First-principles data

ωB97M-V//ωB97X-D3(BJ) gives the gas-phase dissociation IrMe(CO)4⁻ → IrMe(CO)3⁻ + CO (remark: not checked against measurements) a D(0 K) of 0.07 eV.
ωB97M-V//ωB97X-D3(BJ) predicts that removal of one neutral OH fragment from the free PO(OH)⁻ ion to leave PO⁻ (remark: not checked against measurements) has a D(0 K) of 4.00 eV.